Relaxed structures from a DFT study of these cases:
- an O vacancy with added N near the interface of monoclinic HfO2(001) on amorphous SiO2
- an O vacancy near the interface of monoclinic HfO2(001) on amorphous SiO2

They can include metastable forms and reference structures, such as a clean host or a free molecule. Learned potentials proposed many of the starting structures, and made any amorphous part.

A periodic cell (Hf50NO177Si39, charge +3), relaxed in r2SCAN:
267
Lattice="11.4649 0 0 0.1224 11.5557 0 0 0 26.6217" pbc="T T T"
O 0.531 4.058 0.006
O 2.879 8.619 0.048
O 10.465 1.821 0.053
O 7.924 8.839 0.09
O 3.422 11.288 0.071
O 1.207 6.689 0.203
O 6.06 4.14 0.258
O 2.751 2.262 0.47
O 9.63 5.249 0.538
O 0.577 9.26 0.481
O 7.438 0.235 0.585
Hf 5.665 11.385 0.592
O 5.49 6.977 0.684
Hf 3.575 6.75 0.814
Hf 9.971 8.998 0.923
Hf 0.75 2.215 1.168
Hf 7.684 4.495 1.17
Hf 4.651 3.168 1.326
Hf 9.1 0.789 1.352
Hf 0.103 5.559 1.542
Hf 2.371 10.069 1.51
Hf 6.796 8 1.638
O 1.143 0.287 1.748
O 3.544 4.904 1.714
O 8.245 2.689 1.764
O 5.782 9.719 1.843
O 10.592 7.333 1.972
O 5.421 1.442 2.335
O 7.71 6.156 2.43
O 10.088 10.685 2.371
O 0.863 3.751 2.508
O 3.235 8.322 2.538
O 10.766 1.739 2.704
O 8.575 8.668 2.695
O 6.24 4.029 2.779
O 3.784 10.946 2.782
O 1.575 6.25 2.859
O 3.479 2.84 3.191
O 10.297 5.112 3.241
O 8.097 0.555 3.255
O 1.205 9.724 3.267
O 5.839 7.57 3.458
Hf 7.078 2.283 3.614
Hf 2.567 4.611 3.644
Hf 0.281 11.535 3.601
Hf 9.449 6.956 3.657
Hf 4.772 9.33 3.701
Hf 3.915 1.044 3.976
Hf 8.611 10.297 4.048
Hf 10.797 3.337 4.101
Hf 6.267 5.681 4.114
Hf 1.714 7.917 4.092
O 1.872 0.794 4.382
O 6.593 10.028 4.432
O 8.788 3.036 4.474
O 4.262 5.392 4.454
O 11.161 7.6 4.533
O 5.802 1.303 5.014
O 10.486 10.53 5.037
O 1.243 3.628 5.079
O 8.161 5.914 5.094
O 3.587 8.239 5.147
O 11.074 1.452 5.32
O 8.866 8.379 5.349
O 4.305 10.711 5.34
O 6.522 3.773 5.352
O 1.995 6.061 5.422
O 3.524 2.044 5.88
O 8.217 11.292 5.917
O 10.437 4.318 5.979
O 5.898 6.59 6.032
O 1.308 8.926 5.971
Hf 1.524 1.741 6.222
Hf 6.216 10.963 6.248
Hf 8.411 4.049 6.282
Hf 3.873 6.356 6.321
Hf 10.773 8.63 6.29
Hf 9.829 0.425 6.666
Hf 5.248 2.74 6.654
Hf 0.709 5.044 6.731
Hf 7.635 7.348 6.734
Hf 3.051 9.666 6.708
O 2.032 11.442 7.013
O 8.867 2.229 7.123
O 4.285 4.526 7.125
O 11.145 6.784 7.132
O 6.643 9.126 7.1
O 6.137 1.055 7.655
O 1.568 3.344 7.711
O 10.809 10.293 7.655
O 8.488 5.645 7.758
O 3.941 7.951 7.762
O 4.712 10.535 7.931
O 11.465 1.315 7.952
O 6.907 3.632 7.964
O 2.368 5.917 8.035
O 9.27 8.221 8.011
O 8.749 0.106 8.536
O 4.206 2.433 8.524
O 2.044 9.378 8.589
O 11.111 4.716 8.722
O 6.579 7.031 8.687
Hf 1.02 11.138 8.831
Hf 7.79 1.878 8.863
Hf 3.221 4.176 8.903
Hf 5.599 8.816 8.906
Hf 10.152 6.509 8.959
Hf 4.622 0.603 9.265
Hf 9.309 9.868 9.305
Hf 0.046 2.848 9.358
Hf 6.945 5.177 9.351
Hf 2.448 7.553 9.355
O 2.608 0.352 9.623
O 0.425 7.336 9.648
O 7.342 9.52 9.741
O 9.501 2.536 9.867
O 4.929 4.912 9.881
O 11.219 10.09 10.225
O 6.498 0.841 10.28
O 1.894 3.202 10.321
O 8.791 5.429 10.42
O 4.358 7.717 10.432
O 7.188 3.322 10.52
O 5.076 10.207 10.51
O 0.338 0.962 10.562
O 2.633 5.63 10.678
O 9.572 7.896 10.707
O 4.218 1.652 11.08
O 2.079 8.594 11.232
O 8.924 10.927 11.162
Hf 2.219 1.183 11.517
O 11.134 3.663 11.477
O 6.532 6.149 11.507
Hf 0.115 8.395 11.478
Hf 9.103 3.654 11.563
Hf 4.509 5.929 11.636
Hf 7.007 10.461 11.582
Hf 6.011 2.233 11.792
Hf 1.42 4.544 11.925
O 11.49 6.242 11.95
Hf 3.857 9.404 11.935
Hf 10.693 11.496 11.92
Hf 8.257 7.003 11.999
O 2.914 11.035 12.208
O 7.434 8.698 12.407
O 4.822 3.91 12.59
O 10.916 9.728 12.74
O 9.582 1.608 12.818
O 7.11 0.729 12.861
O 2.391 2.867 12.872
O 7.618 3.135 13.011
O 9.23 5.274 13.046
O 3.865 7.65 13.1
O 5.417 10.492 13.063
O 0.713 0.593 13.151
O 2.822 5.47 13.319
N 0.204 6.077 13.35
O 4.702 1.578 13.599
Si 8.188 1.728 13.638
Si 3.846 3.03 13.598
O 0.962 7.25 13.677
Si 2.648 6.953 13.953
Si 5.052 0.041 14.236
Si 10.101 5.842 14.288
O 1.676 9.827 14.428
Si 0.951 11.322 14.534
O 9.187 7.172 14.59
O 3.668 3.407 15.117
O 3.958 11.021 15.072
O 10.916 11.074 15.123
O 8.151 1.764 15.251
O 6.178 0.246 15.351
O 2.627 7.558 15.455
O 10.495 5.073 15.643
O 1.654 0.551 15.704
Si 1.784 8.924 15.805
Si 8.77 7.773 16.108
O 9.175 9.322 16.084
Si 6.851 1.426 16.225
O 0.245 8.781 16.288
Si 10.616 10.009 16.31
O 5.901 2.748 16.355
Si 3.035 11.294 16.362
Si 4.516 3.608 16.486
O 7.215 7.659 16.456
O 4.692 5.213 16.557
O 2.579 9.825 16.889
Si 10.612 5.647 17.225
O 9.559 6.877 17.194
O 0.639 6.213 17.431
O 3.663 0.568 17.495
O 4.9 7.708 17.533
O 7.211 0.841 17.672
O 3.567 3.148 17.7
O 10.651 10.796 17.687
Si 6.41 8.264 17.758
O 6.651 9.851 17.757
Si 4.474 6.169 17.858
O 10.315 4.611 18.436
O 2.99 6.124 18.441
Si 3.228 1.781 18.497
Si 7.165 11.098 18.667
O 1.665 1.611 18.844
Si 1.471 6.424 18.827
O 5.484 5.538 18.946
O 6.916 7.691 19.197
Si 10.233 10.837 19.25
O 8.615 10.848 19.347
O 1.327 7.913 19.397
O 10.819 0.592 19.846
O 4.159 1.735 19.79
O 6.014 11.285 19.777
O 0.855 5.41 19.917
Si 11.007 4.464 19.952
Si 6.412 6.356 19.983
O 10.841 9.544 20
Si 0.638 1.531 20.114
O 11.487 2.99 20.307
O 7.661 5.441 20.373
Si 0.837 9.009 20.466
O 1.961 10.19 20.482
Si 5.013 0.714 20.71
O 10.012 4.879 21.148
O 5.512 6.664 21.306
O 1.476 1.028 21.415
O 6.12 1.59 21.491
O 4.03 11.468 21.615
Si 8.5 4.992 21.68
Si 2.419 11.198 21.688
O 5.333 4.062 21.872
O 0.694 8.454 21.986
O 7.876 3.574 22.23
Si 6.384 2.921 22.357
Si 5.084 5.569 22.427
O 8.382 6.171 22.804
O 3.58 5.695 22.955
O 1.902 10.501 23.081
Si 0.844 9.271 23.38
O 6.008 5.741 23.75
O 6.065 2.424 23.878
O 10.876 9.804 23.896
Si 7.365 6.535 24.027
O 10.11 0.667 24.28
O 1.671 4.736 24.298
O 7.056 8.091 24.279
O 11.265 2.947 24.362
Si 3.217 5.137 24.441
O 8.33 10.301 24.425
O 3.514 1.364 24.544
O 1.332 8.286 24.566
O 10.639 5.435 24.741
Si 9.847 10.709 24.737
Si 4.786 2.382 24.84
O 4.087 3.827 24.861
Si 0.32 4.336 25.013
Si 11.075 1.58 25.151
Si 7.28 9.375 25.247
O 8.062 5.955 25.394
O 1.099 1.024 25.646
O 3.492 6.202 25.581
O 5.957 10.196 25.646
Si 9.639 6.152 25.776
Si 2.733 1.048 25.931
O 10.102 7.665 25.987
Si 1.378 8.166 26.164
O 5.182 1.794 26.329
O 9.982 10.727 26.367

A periodic cell (Hf50NO177Si39, charge +2, net moment 1 μB), relaxed in r2SCAN:
267
Lattice="11.4649 0 0 0.1224 11.5557 0 0 0 26.6217" pbc="T T T"
O 10.442 1.838 0.035
O 2.857 8.623 0.041
O 3.394 11.287 0.044
O 7.905 8.877 0.094
O 6.02 4.138 0.22
O 1.171 6.698 0.192
O 2.716 2.261 0.442
O 0.555 9.281 0.456
O 7.412 0.263 0.566
O 9.648 5.248 0.572
Hf 5.639 11.408 0.598
O 5.457 6.983 0.697
Hf 3.541 6.764 0.853
Hf 9.954 9.023 0.92
Hf 7.647 4.528 1.124
Hf 0.726 2.233 1.154
Hf 9.073 0.818 1.335
Hf 4.629 3.175 1.308
Hf 0.099 5.57 1.545
Hf 2.357 10.086 1.492
Hf 6.782 8.011 1.627
O 1.129 0.305 1.72
O 8.228 2.726 1.725
O 3.526 4.901 1.696
O 5.773 9.732 1.821
O 10.595 7.361 1.954
O 5.413 1.458 2.311
O 10.071 10.711 2.345
O 7.702 6.176 2.397
O 0.862 3.764 2.495
O 3.235 8.35 2.521
O 10.754 1.76 2.684
O 6.224 4.056 2.742
O 8.567 8.69 2.666
O 3.782 10.972 2.744
O 1.603 6.274 2.823
O 8.09 0.594 3.229
O 3.477 2.857 3.175
O 10.31 5.143 3.234
O 1.189 9.743 3.227
O 5.847 7.604 3.45
Hf 0.158 0.008 3.581
Hf 7.078 2.325 3.592
Hf 2.571 4.63 3.638
Hf 9.448 6.985 3.637
Hf 4.774 9.362 3.685
Hf 3.917 1.062 3.96
Hf 8.607 10.329 4.021
Hf 10.803 3.364 4.089
Hf 6.264 5.704 4.091
Hf 1.717 7.943 4.072
O 1.872 0.81 4.357
O 8.793 3.062 4.445
O 4.263 5.423 4.418
O 6.591 10.076 4.393
O 11.166 7.604 4.513
O 5.807 1.339 4.984
O 8.159 5.951 5.05
O 10.484 10.568 4.996
O 1.253 3.654 5.059
O 3.59 8.267 5.115
O 11.087 1.488 5.297
O 6.53 3.805 5.315
O 8.872 8.418 5.29
O 4.307 10.743 5.306
O 2.006 6.095 5.388
O 3.534 2.063 5.852
O 10.443 4.386 5.929
O 1.307 8.994 5.895
O 8.223 11.325 5.888
O 5.898 6.607 6.002
Hf 1.537 1.761 6.21
Hf 10.777 8.68 6.247
Hf 6.217 11.003 6.226
Hf 8.418 4.09 6.256
Hf 3.876 6.388 6.308
Hf 9.831 0.47 6.641
Hf 5.258 2.768 6.635
Hf 0.724 5.073 6.706
Hf 7.636 7.391 6.689
Hf 3.047 9.685 6.68
O 6.633 9.159 7.037
O 2.054 11.472 6.994
O 8.905 2.287 7.101
O 4.285 4.548 7.077
O 11.254 6.874 7.139
O 6.158 1.088 7.622
O 10.815 10.341 7.594
O 1.588 3.373 7.675
O 8.505 5.692 7.686
O 3.937 7.989 7.719
O 0.025 1.353 7.929
O 6.931 3.659 7.926
O 9.294 8.261 7.91
O 4.712 10.568 7.893
O 2.382 5.945 8.009
O 8.781 0.171 8.503
O 4.202 2.454 8.486
O 1.97 9.355 8.507
O 11.1 4.734 8.607
O 6.609 7.084 8.625
Hf 1.028 11.16 8.818
Hf 7.832 1.933 8.852
Hf 3.24 4.218 8.882
Hf 10.19 6.554 8.894
Hf 5.597 8.851 8.871
Hf 4.634 0.632 9.235
Hf 0.071 2.906 9.312
Hf 6.984 5.233 9.307
Hf 9.334 9.9 9.253
Hf 2.43 7.586 9.371
O 2.624 0.332 9.618
O 7.339 9.576 9.666
O 4.978 4.928 9.78
O 0.453 7.15 9.842
O 9.56 2.582 9.871
O 6.518 0.883 10.225
O 11.215 10.163 10.151
O 1.886 3.262 10.3
O 8.857 5.5 10.305
O 4.352 7.761 10.345
O 0.381 1.062 10.539
O 7.242 3.367 10.5
O 9.619 8.026 10.497
O 5.07 10.244 10.476
O 2.726 5.621 10.628
O 4.232 1.666 11.036
O 2.05 8.738 11.144
O 8.919 10.949 11.114
O 6.579 6.169 11.351
Hf 2.252 1.201 11.514
O 11.132 4.034 11.486
Hf 6.997 10.486 11.543
Hf 9.094 3.712 11.585
Hf 4.613 5.928 11.566
Hf 11.54 8.311 11.611
Hf 10.577 0.019 11.805
Hf 6.043 2.237 11.759
Hf 8.354 7.114 11.795
Hf 1.522 4.598 11.931
Hf 3.822 9.426 11.879
O 2.919 11.082 12.237
O 7.394 8.721 12.309
O 4.917 3.919 12.471
O 11.023 9.873 12.645
O 9.584 1.707 12.741
O 1.188 6.708 12.666
O 7.142 0.702 12.822
O 2.442 2.897 12.832
O 8.926 5.289 12.934
O 3.838 7.596 12.935
O 7.571 3.111 13.013
O 10.17 7.342 12.971
O 5.383 10.529 13.043
O 0.644 0.625 13.169
O 3.069 5.291 13.3
O 4.748 1.658 13.545
Si 3.905 3.157 13.542
Si 8.195 1.721 13.597
Si 2.548 6.806 13.594
Si 9.806 6.14 14.012
Si 4.995 0.104 14.188
O 1.563 9.735 14.267
Si 0.776 11.202 14.457
N 11.084 5.162 14.756
O 8.71 6.711 15.025
O 10.732 10.89 15.032
O 3.824 11.207 14.983
O 3.809 3.479 15.082
O 2.247 7.336 15.084
O 8.165 1.684 15.212
O 6.11 0.233 15.336
Si 1.675 8.771 15.589
O 1.41 0.295 15.763
O 10.78 4.709 16.011
Si 6.87 1.368 16.196
O 0.18 8.663 16.19
O 9.101 9.069 16.188
Si 10.511 9.85 16.261
Si 2.898 11.141 16.294
O 5.96 2.706 16.394
Si 8.675 7.526 16.417
Si 4.566 3.549 16.506
O 2.638 9.56 16.626
O 4.751 5.127 16.776
O 7.174 7.46 16.925
O 9.665 6.748 17.427
Si 10.729 5.543 17.477
O 3.421 0.326 17.553
O 7.255 0.763 17.636
O 3.543 2.948 17.588
O 10.629 10.692 17.613
O 0.741 6.136 17.681
O 4.803 7.653 17.774
O 6.551 9.836 17.798
Si 6.294 8.267 18.013
Si 4.529 6.069 18.076
Si 3.15 1.65 18.459
O 10.382 4.53 18.689
O 3.082 5.88 18.732
Si 7.186 11.059 18.666
O 1.602 1.673 18.894
O 5.634 5.556 19.132
Si 1.576 6.286 19.07
Si 10.264 10.745 19.185
O 8.644 10.748 19.313
O 6.784 7.882 19.515
O 1.489 7.801 19.572
O 4.132 1.627 19.722
O 10.838 0.499 19.811
O 6.092 11.289 19.825
O 10.918 9.452 19.908
Si 0.61 1.474 20.169
Si 11.045 4.393 20.2
O 0.916 5.309 20.176
Si 6.453 6.451 20.195
O 11.422 2.884 20.536
O 7.772 5.62 20.544
Si 0.886 8.961 20.493
O 2.005 10.144 20.509
Si 5.018 0.698 20.699
O 1.479 0.956 21.442
O 10.054 4.857 21.385
O 6.077 1.641 21.469
O 5.525 6.703 21.502
O 4.062 11.445 21.634
Si 2.455 11.153 21.713
Si 8.524 5.021 21.838
O 5.294 4.091 21.918
O 0.649 8.466 22.018
O 7.835 3.594 22.273
Si 6.344 2.94 22.372
Si 5.054 5.567 22.544
O 3.538 5.718 23.009
O 8.371 6.139 23.016
O 1.944 10.462 23.11
Si 0.839 9.275 23.403
O 6.018 2.42 23.881
O 5.963 5.672 23.888
O 10.887 9.844 23.915
Si 7.293 6.504 24.178
O 10.051 0.686 24.268
O 11.235 2.952 24.345
O 1.601 4.78 24.293
O 6.978 8.064 24.358
O 8.316 10.264 24.397
O 3.476 1.353 24.522
Si 3.15 5.142 24.48
O 1.307 8.262 24.567
Si 9.816 10.721 24.73
Si 4.733 2.379 24.834
O 10.554 5.417 24.753
O 4.007 3.812 24.859
Si 0.263 4.343 25.012
Si 11.04 1.583 25.133
Si 7.249 9.391 25.258
O 1.062 1.01 25.609
O 7.991 5.952 25.567
O 3.451 6.189 25.624
O 5.937 10.234 25.633
Si 9.61 6.158 25.824
Si 2.692 1.042 25.91
O 10.057 7.677 25.978
Si 1.357 8.172 26.164
O 5.139 1.795 26.316
O 9.948 10.749 26.355
O 0.508 4.064 26.616

A periodic cell (Hf50NO177Si39, charge -1), relaxed in r2SCAN:
267
Lattice="11.4649 0 0 0.1224 11.5557 0 0 0 26.6217" pbc="T T T"
O 10.502 1.824 0.111
O 0.539 4.07 0.052
O 2.88 8.63 0.07
O 7.944 8.827 0.113
O 3.458 11.315 0.073
O 1.164 6.721 0.19
O 6.175 4.153 0.306
O 2.784 2.29 0.504
O 9.65 5.288 0.523
O 0.589 9.304 0.492
O 7.453 0.249 0.619
O 5.458 7.012 0.746
Hf 5.679 11.398 0.709
Hf 3.548 6.771 0.959
Hf 10.004 9.005 0.985
Hf 0.789 2.221 1.232
Hf 7.778 4.474 1.255
Hf 9.126 0.771 1.41
Hf 4.744 3.184 1.393
Hf 2.415 10.087 1.533
Hf 0.139 5.569 1.587
O 3.632 4.886 1.745
Hf 6.834 7.966 1.681
O 1.205 0.307 1.768
O 8.33 2.674 1.819
O 5.884 9.717 1.891
O 10.646 7.343 2.005
O 5.484 1.432 2.36
O 10.136 10.675 2.395
O 0.922 3.761 2.545
O 7.758 6.149 2.465
O 3.302 8.349 2.538
O 8.626 8.65 2.727
O 10.829 1.729 2.753
O 6.311 4.001 2.83
O 1.701 6.255 2.795
O 3.878 10.957 2.753
O 3.553 2.84 3.228
O 10.332 5.095 3.227
O 1.241 9.716 3.224
O 8.146 0.542 3.283
O 5.894 7.561 3.489
Hf 7.164 2.284 3.708
Hf 2.627 4.604 3.705
Hf 9.507 6.956 3.727
Hf 4.855 9.341 3.74
Hf 0.351 11.543 3.662
Hf 3.987 1.041 4.034
Hf 1.778 7.923 4.104
Hf 8.68 10.287 4.108
Hf 10.873 3.34 4.177
Hf 6.335 5.673 4.187
O 1.954 0.754 4.411
O 8.872 3.013 4.528
O 4.336 5.369 4.468
O 6.67 10.005 4.463
O 11.241 7.513 4.573
O 5.881 1.303 5.034
O 10.558 10.547 5.037
O 1.327 3.622 5.099
O 8.237 5.918 5.121
O 3.649 8.234 5.116
O 4.394 10.717 5.33
O 11.174 1.459 5.357
O 6.621 3.767 5.398
O 2.074 6.064 5.405
O 8.975 8.377 5.381
O 1.358 9.015 5.821
O 3.613 2.024 5.906
O 8.291 11.297 5.923
O 10.511 4.381 5.971
O 5.967 6.58 6.049
Hf 1.612 1.708 6.31
Hf 6.294 10.941 6.313
Hf 8.49 4.045 6.384
Hf 3.938 6.329 6.372
Hf 10.877 8.603 6.356
Hf 9.916 0.401 6.731
Hf 5.341 2.721 6.738
Hf 3.106 9.633 6.697
Hf 0.793 5.036 6.811
Hf 7.713 7.337 6.813
O 4.384 4.504 7.131
O 6.729 9.118 7.114
O 2.173 11.434 7.062
O 9.014 2.239 7.168
O 11.373 6.857 7.274
O 10.872 10.261 7.636
O 6.232 1.018 7.665
O 1.654 3.314 7.702
O 3.997 7.959 7.701
O 8.588 5.643 7.781
O 4.776 10.5 7.936
O 0.124 1.232 7.986
O 7.031 3.6 8.01
O 2.469 5.875 8.024
O 9.36 8.174 8.029
O 1.886 9.206 8.318
O 8.813 0.068 8.514
O 4.305 2.396 8.561
O 11.19 4.677 8.66
O 6.662 7.031 8.681
Hf 7.929 1.864 8.935
Hf 1.12 11.032 8.905
Hf 3.385 4.199 9.001
Hf 5.631 8.795 8.959
Hf 10.25 6.507 9.104
Hf 4.71 0.557 9.321
Hf 0.2 2.837 9.386
Hf 2.438 7.553 9.38
Hf 9.336 9.812 9.375
Hf 7.083 5.216 9.488
O 2.728 0.188 9.694
O 7.355 9.521 9.753
O 9.67 2.397 9.924
O 5.106 4.882 9.854
O 0.533 7.053 10.013
O 11.209 10.119 10.201
O 6.586 0.841 10.267
O 2.087 3.083 10.267
O 4.314 7.686 10.273
O 9.023 5.353 10.402
O 0.497 0.94 10.569
O 7.365 3.283 10.553
O 5.096 10.162 10.562
O 2.794 5.562 10.663
O 9.676 7.947 10.687
O 2.082 9.063 10.779
O 4.335 1.557 11.133
O 8.937 10.998 11.128
O 11.331 3.756 11.339
O 6.781 6.109 11.482
Hf 2.349 1.072 11.594
Hf 9.262 3.651 11.617
Hf 7.013 10.473 11.635
Hf 4.707 6.083 11.744
Hf 0.175 8.431 11.668
Hf 10.583 0.067 11.834
Hf 6.137 2.236 11.809
Hf 3.769 9.273 11.933
Hf 1.687 4.418 11.958
Hf 8.432 7.094 12.356
O 7.644 8.836 12.424
O 3.038 11.046 12.455
O 4.981 3.845 12.552
O 1.823 7.763 12.746
O 11.002 9.951 12.726
O 4.682 7.74 12.788
O 7.21 0.736 12.886
O 9.647 1.692 12.862
O 2.559 2.797 12.898
O 7.641 3.147 13.067
O 9.553 4.973 13.075
O 10.486 7.262 13.139
O 5.486 10.515 13.108
O 0.695 0.689 13.181
O 3.243 5.577 13.215
Si 4.016 3.036 13.592
N 0.819 5.398 13.562
O 4.787 1.566 13.7
Si 8.238 1.762 13.677
Si 2.053 6.553 13.792
Si 10.691 5.788 13.898
O 8.118 6.91 14.349
Si 5.152 11.55 14.284
O 1.553 9.868 14.381
Si 0.807 11.33 14.511
O 3.835 3.573 15.062
O 3.937 10.978 15.148
O 10.754 11.1 15.102
O 2.163 7.334 15.242
O 8.166 1.721 15.301
O 6.155 0.201 15.424
O 10.502 5.467 15.496
O 8.902 9.161 15.536
Si 1.542 8.795 15.603
Si 8.222 7.681 15.74
O 1.53 0.457 15.751
O 11.44 8.688 15.999
Si 10.284 9.833 16.01
Si 6.86 1.378 16.252
Si 2.875 11.105 16.34
O 5.933 2.713 16.436
O 6.763 7.839 16.404
Si 4.561 3.589 16.494
O 4.778 5.155 16.805
O 2.381 9.6 16.761
Si 10.287 5.902 17.038
O 9.045 6.925 16.952
O 3.475 2.977 17.514
O 10.123 10.382 17.511
O 3.408 0.313 17.603
O 0.157 6.629 17.593
O 7.188 0.801 17.731
O 4.569 7.724 17.657
Si 6.086 8.32 17.769
Si 4.194 6.166 17.929
O 6.332 9.905 17.864
O 2.617 5.997 18.125
O 10.042 4.714 18.172
Si 3.053 1.692 18.379
O 1.477 1.694 18.709
Si 7.007 11.092 18.729
Si 1.211 6.399 18.782
Si 10.019 10.604 19.088
O 6.655 7.704 19.179
O 4.949 5.691 19.279
O 8.428 10.709 19.434
O 10.706 0.385 19.485
O 1.365 7.745 19.647
O 3.953 1.767 19.706
Si 10.708 4.409 19.652
O 0.654 5.206 19.723
Si 0.356 1.484 19.86
O 10.737 9.384 19.891
O 5.893 11.382 19.865
O 10.998 2.859 19.966
Si 6.133 6.452 20.056
O 7.365 5.456 20.313
Si 0.72 8.946 20.485
O 1.79 10.175 20.455
Si 4.794 0.808 20.687
O 9.785 4.891 20.897
O 1.151 1.041 21.228
O 5.836 1.721 21.507
Si 8.323 5.024 21.539
O 5.479 6.842 21.5
O 3.651 0.027 21.571
Si 2.168 11.275 21.6
O 5.227 4.204 21.982
O 0.536 8.502 22.038
O 7.755 3.598 22.135
Si 6.252 3.007 22.368
Si 5.038 5.707 22.57
O 8.291 6.196 22.683
O 1.694 10.626 23.032
O 3.543 5.83 23.107
Si 0.735 9.336 23.408
O 6.072 2.479 23.899
O 6.004 5.824 23.863
Si 7.396 6.602 23.994
O 10.761 9.799 23.956
O 10.124 0.69 24.335
O 7.112 8.163 24.26
O 11.234 2.972 24.418
O 1.714 4.655 24.355
O 8.268 10.409 24.506
O 3.541 1.431 24.581
Si 3.22 5.167 24.562
O 1.333 8.394 24.577
O 10.718 5.49 24.753
Si 9.798 10.757 24.812
Si 4.82 2.428 24.903
O 4.154 3.889 24.929
Si 0.337 4.344 25.066
Si 11.095 1.597 25.211
O 8.154 6.015 25.303
Si 7.268 9.406 25.309
O 1.133 1.05 25.653
O 3.443 6.215 25.709
O 5.935 10.188 25.731
Si 9.694 6.206 25.776
Si 2.766 1.087 25.969
O 10.143 7.717 25.999
Si 1.379 8.202 26.179
O 5.227 1.826 26.37
O 9.971 10.755 26.427
